compound, space group, system, functional, remark, average electron effective mass [m₀]
Cs2PtBi2, Cmcm, -, TASK, -, 0.65
arsenic(V) chloride, "P63/mmc, No. 194", -, HSE06+D3, -, 0.58
C10H8N2, P21/c, +1% uniaxial strain along [001], rSCAN, doubtful, 6.24
ordered Mg0.5Cd0.25Hg0.25Te, "I-4, No. 82", "biaxial ε_∥ = -3%, (001) plane", r2SCAN, -, 0.15
magnesium carbodiimide, "R-3m, No. 166", -1% uniaxial deformation along [0001], PBEsol, -, 0.95
YCuS2, "C2/m, No. 12", -, LDA, -, 0.78
AgNaIn2Se4, "I-42m, No. 121", -, SCAN, -, 0.13
Mg2LaBiO6, "R3, No. 146", -, mBJ, -, 0.88